DFT results

With HSE06 on r2SCAN+rVV10 geometries, we obtain for 2H-stacked WSe2 (P63/mmc) in which silicon substitutes for 2.08% of the selenium atoms (impurity density 6.7×10²⁰ cm⁻³) (bulk layered host at its undoped r2SCAN+rVV10 lattice constants, regularly spaced neutral dopants, without spin-orbit effects) (remark: not checked against measurements; other states lie between the host-like edges) a calculated change in the band gap on doping (between the host-like band edges) of 0.083 eV and a calculated gap between the doped cell's filled and empty bands (at the sampled k-points) of 1.068 eV.

Calculations on F-43m AlP containing 7.6×10²⁰ cm⁻³ of Sn_Al defects (3.12% of Al sites) (neutral dopants in a periodic supercell, undoped r2SCAN lattice parameters, without SOC) with r2SCAN meta-GGA (remark: the same calculation in HSE06 missed its lab check) yield a calculated change in the band gap on doping (between the host-like band edges) of -0.017 eV.

With r2SCAN meta-GGA, we obtain for F-43m InP containing 3.1×10²⁰ cm⁻³ of Sc_In defects (1.56% of In sites) (periodic doping, neutral charge state, lattice vectors held at pristine r2SCAN+rVV10 values, SOC off) (remark: the same calculation in HSE06 missed its lab check) a calculated change in the band gap on doping (between the host-like band edges) of 0.063 eV.

With TASK on r2SCAN+rVV10 geometries, we obtain for 2H-stacked MoS2 (P63/mmc) in which bromine substitutes for 1% of the sulfur atoms (impurity density 3.7×10²⁰ cm⁻³) (bulk, supercell with neutral dopants, fixed undoped r2SCAN+rVV10 lattice, Wyckoff site symmetry m, spin-orbit coupling omitted) (remark: not checked against measurements; another form is close in energy, and other methods may prefer it; other states lie between the host-like edges; the band edge that is followed isn't the host's outermost in this method) a calculated change in the band gap on doping (between the host-like band edges) of -0.011 eV.

With TASK on r2SCAN geometries, we obtain for GaAlAs2:Te (P-4m2, 6.25% of As sites, [Te] = 1.4×10²¹ cm⁻³) (ordered-alloy model without spin-orbit coupling, periodic arrangement of neutral dopant atoms, undoped bulk r2SCAN cell dimensions) (remark: the same calculation in HSE06 missed its lab check) a calculated change in the band gap on doping (between the host-like band edges) of 0.007 eV.

With r2SCAN meta-GGA, we obtain for F-43m BAs containing 5.7×10²⁰ cm⁻³ of Sn_B defects (1.56% of B sites) (neutral dopants in a periodic supercell, undoped r2SCAN lattice parameters, without SOC) (remark: the same calculation in HSE06 missed its lab check) a calculated change in the band gap on doping (between the host-like band edges) of -0.058 eV.

With r2SCAN meta-GGA, we obtain for F-43m InP containing 6.1×10²⁰ cm⁻³ of N_P defects (3.12% of P sites) (periodic doping, neutral charge state, lattice vectors held at pristine r2SCAN+rVV10 values, SOC off) (remark: the same calculation in HSE06 missed its lab check) a calculated change in the band gap on doping (between the host-like band edges) of -0.375 eV.

Calculations on Te-doped InAlP2 (P4̅m2), 1.56% Te_P, 3.4×10²⁰ cm⁻³ (ordered-alloy model without spin-orbit coupling, periodic arrangement of neutral dopant atoms, undoped bulk r2SCAN cell dimensions) with TASK on r2SCAN geometries (remark: the same calculation in HSE06 missed its lab check; the band edge that is followed isn't the host's outermost in this method) yield a calculated change in the band gap on doping (between the host-like band edges) of -0.035 eV.

With TASK on r2SCAN geometries, we obtain for anatase-phase TiO2 (space group I41/amd) with 1.56% of the Ti atoms replaced by Ce (4.6×10²⁰ cm⁻³) (neutral dopants in a periodic supercell, undoped r2SCAN lattice parameters, without SOC) (remark: the same calculation in HSE06 missed its lab check) a calculated change in the band gap on doping (between the host-like band edges) of 0.024 eV.

Calculations on F-43m InAs containing 5.6×10²⁰ cm⁻³ of Al_In defects (3.12% of In sites) (periodic doping, neutral charge state, lattice vectors held at pristine r2SCAN+rVV10 values, SOC off) with LAK on r2SCAN geometries (remark: the same calculation in HSE06 missed its lab check) yield a calculated change in the band gap on doping (between the host-like band edges) of 0.024 eV.

With r2SCAN meta-GGA, we obtain for α-phase Ga2O3 (space group R-3c) with 2.08% of the O atoms replaced by H (1.3×10²¹ cm⁻³) (neutral dopants in a periodic supercell, undoped r2SCAN lattice parameters, without SOC) (remark: the same calculation in HSE06 missed its lab check) a calculated change in the band gap on doping (between the host-like band edges) of 0.189 eV.

With r2SCAN meta-GGA, we obtain for InP (F-43m) with As on 1.56% of the P sites (3.1×10²⁰ cm⁻³) (periodic array of neutral dopants, at the undoped r2SCAN+rVV10 lattice, no spin-orbit coupling) (remark: the same calculation in HSE06 missed its lab check) a calculated change in the band gap on doping (between the host-like band edges) of -0.008 eV.

Calculations on InN (P63mc) with Te on 2.78% of the N sites (8.9×10²⁰ cm⁻³) (periodic array of neutral dopants, at the undoped r2SCAN lattice, no spin-orbit coupling) with TASK on r2SCAN geometries (remark: the same calculation in HSE06 missed its lab check) yield a calculated change in the band gap on doping (between the host-like band edges) of -0.047 eV.

With TASK on r2SCAN geometries, we obtain for F-43m GaSb containing 5.5×10²⁰ cm⁻³ of Pb_Ga defects (3.12% of Ga sites) (periodic doping, neutral charge state, lattice vectors held at pristine r2SCAN+rVV10 values, SOC off) (remark: not checked against measurements; its carriers are neither clearly free nor bound) a calculated change in the band gap on doping (between the host-like band edges) of -0.071 eV.

Calculations on Si3Ge (P-4m2) with Te on 0.521% of the Si sites (1.9×10²⁰ cm⁻³) (ordered alloy, periodic array of neutral dopants, site beside 2 Si and 2 Ge, at the undoped r2SCAN lattice, site symmetry mm2, no spin-orbit coupling) with r2SCAN meta-GGA (remark: the same calculation in HSE06 missed its lab check; another form is close in energy, and other methods may prefer it) yield a calculated change in the band gap on doping (between the host-like band edges) of -0.020 eV.

With r2SCAN meta-GGA, we obtain for Ta_Sn-doped Zn2SnO4 (P4122) at 6.25% Sn-site occupancy, 7.7×10²⁰ cm⁻³ (neutral dopants in a periodic supercell, undoped r2SCAN lattice parameters, without SOC) (remark: the same calculation in HSE06 missed its lab check) a calculated change in the band gap on doping (between the host-like band edges) of 0.068 eV.

Calculations on Ce_Zn-doped MgZnO2 (Pmc21) at 12.5% site fraction, 2.6×10²¹ Ce/cm³ (ordered-alloy model without spin-orbit coupling, periodic arrangement of neutral dopant atoms, undoped bulk r2SCAN cell dimensions) with LAK on r2SCAN geometries (remark: the same calculation in HSE06 missed its lab check) yield a calculated change in the band gap on doping (between the host-like band edges) of 0.246 eV.

With TASK on r2SCAN+rVV10 geometries, we obtain for γ-InSe (R3m) doped with Cd on 3.12% of the In sites (5.3×10²⁰ cm⁻³) (bulk layered crystal, periodic neutral dopants, site beside 3 Se and 1 In (lower half of its layer, along z), undoped r2SCAN+rVV10 lattice, site symmetry 3m, no SOC) (remark: the same calculation in HSE06 missed its lab check; another form is close in energy, and other methods may prefer it) a calculated change in the band gap on doping (between the host-like band edges) of -0.024 eV.

Calculations on rutile GeO2 (P42/mnm) with W at 4.17% of the Ge positions and a dopant density of 1.5 × 10²¹ /cm³ (periodic neutral doping, host r2SCAN lattice, site symmetry 2/m 2/m 2/m, without spin-orbit coupling) with HSE06 on r2SCAN geometries (remark: this method missed its lab check; another form is close in energy, and other methods may prefer it; other states lie between the host-like edges) yield a calculated change in the band gap on doping (between the host-like band edges) of 0.197 eV.

With TASK on r2SCAN+rVV10 geometries, we obtain for 2H-stacked WSe2 (P63/mmc) in which antimony substitutes for 2.08% of the selenium atoms (impurity density 6.7×10²⁰ cm⁻³) (bulk layered host at its undoped r2SCAN+rVV10 lattice constants, regularly spaced neutral dopants, without spin-orbit effects) (remark: the same calculation in HSE06 missed its lab check) a calculated change in the band gap on doping (between the host-like band edges) of -0.052 eV.

Calculations on F-substituted 2H-WSe2 (P63/mmc, 6.25% of the Se sublattice, 2.0×10²¹ dopants/cm³) (bulk, supercell with neutral dopants, fixed undoped r2SCAN+rVV10 lattice, Wyckoff site symmetry m, spin-orbit coupling omitted) with LAK on r2SCAN+rVV10 geometries (remark: not checked against measurements; another form is close in energy, and other methods may prefer it; other states lie between the host-like edges) yield a calculated change in the band gap on doping (between the host-like band edges) of 0.052 eV.

With r2SCAN meta-GGA, we obtain for F-43m ZnSe containing 3.4×10²⁰ cm⁻³ of N_Se defects (1.56% of Se sites) (neutral dopants in a periodic supercell, undoped r2SCAN lattice parameters, without SOC) (remark: the same calculation in HSE06 missed its lab check) a calculated change in the band gap on doping (between the host-like band edges) of -0.074 eV.

Calculations on InAlP2:Zn (P-4m2, 12.5% of In sites, [Zn] = 1.4×10²¹ cm⁻³) (ordered-alloy model without spin-orbit coupling, periodic arrangement of neutral dopant atoms, undoped bulk r2SCAN cell dimensions) with LAK on r2SCAN geometries (remark: the same calculation in HSE06 missed its lab check) yield a calculated change in the band gap on doping (between the host-like band edges) of -0.007 eV.

With TASK on r2SCAN+rVV10 geometries, we obtain for Te-substituted 2H-MoSe2 (P63/mmc, 6.25% of the Se sublattice, 2.0×10²¹ dopants/cm³) (bulk layered host at its undoped r2SCAN+rVV10 lattice constants, regularly spaced neutral dopants, without spin-orbit effects) (remark: the same calculation in HSE06 missed its lab check) a calculated change in the band gap on doping (between the host-like band edges) of -0.060 eV.

With LAK on r2SCAN geometries, we obtain for bulk BAs (F-43m) in which Si substitutes for 6.25% of the B (N_Si = 2.3×10²¹ cm⁻³) (neutral dopants in a periodic supercell, undoped r2SCAN lattice parameters, without SOC) (remark: the same calculation in HSE06 missed its lab check) a calculated change in the band gap on doping (between the host-like band edges) of -0.122 eV.

With LAK on r2SCAN geometries, we obtain for F-43m InSb containing 9.0×10²⁰ cm⁻³ of C_Sb defects (6.25% of Sb sites) (periodic doping, neutral charge state, lattice vectors held at pristine r2SCAN+rVV10 values, SOC off) (remark: the same calculation in HSE06 missed its lab check; the doped cell's gap is inverted) a calculated change in the band gap on doping (between the host-like band edges) of -0.370 eV.

Calculations on Nb-doped InGaZnO4 (R3m, 6.25% of In sites, 7.7×10²⁰ cm⁻³) (Ga–Zn layer-segregated crystal, periodically repeated neutral dopant, fixed undoped r2SCAN cell, 3m-symmetric site, no spin–orbit coupling) with LAK on r2SCAN geometries (remark: the same calculation in HSE06 missed its lab check; another form is close in energy, and other methods may prefer it) yield a calculated change in the band gap on doping (between the host-like band edges) of 0.012 eV.

Calculations on MgZnO2 (Pmc21) with Ce on 3.12% of the Zn sites (6.6×10²⁰ cm⁻³) (ordered alloy, periodic array of neutral dopants, at the undoped r2SCAN lattice, no spin-orbit coupling) with r2SCAN meta-GGA (remark: the same calculation in HSE06 missed its lab check; its carriers are neither clearly free nor bound) yield a calculated change in the band gap on doping (between the host-like band edges) of 0.021 eV.

Calculations on GaAs (F-43m) with Sn on 6.25% of the As sites (1.4×10²¹ cm⁻³) (periodic array of neutral dopants, at the undoped r2SCAN lattice, no spin-orbit coupling) with r2SCAN meta-GGA (remark: the same calculation in HSE06 missed its lab check) yield a calculated change in the band gap on doping (between the host-like band edges) of -0.172 eV.

With TASK on r2SCAN geometries, we obtain for MgZnO2 (Pmc21) with Si on 12.5% of the Mg sites (2.6×10²¹ cm⁻³) (ordered alloy, periodic array of neutral dopants, at the undoped r2SCAN lattice, no spin-orbit coupling) (remark: the same calculation in HSE06 missed its lab check) a calculated change in the band gap on doping (between the host-like band edges) of -0.397 eV.

With TASK on r2SCAN geometries, we obtain for Ta-doped β-Ga2O3 (C2/m, 8.33% of Ga sites substituted, 3.2×10²¹ cm⁻³) (periodically repeated neutral dopants, site with 6 O neighbors and point symmetry m, r2SCAN lattice constants of the pristine host, no SOC) (remark: the same calculation in HSE06 missed its lab check; dopant states pin the Fermi level, so the carrier count is an estimate) a calculated change in the band gap on doping (between the host-like band edges) of 0.138 eV.

With TASK on r2SCAN geometries, we obtain for ZnTe (F-43m) with Li on 1.56% of the Zn sites (2.8×10²⁰ cm⁻³) (periodic array of neutral dopants, at the undoped r2SCAN+rVV10 lattice, no spin-orbit coupling) (remark: the same calculation in HSE06 missed its lab check) a calculated change in the band gap on doping (between the host-like band edges) of 0.002 eV.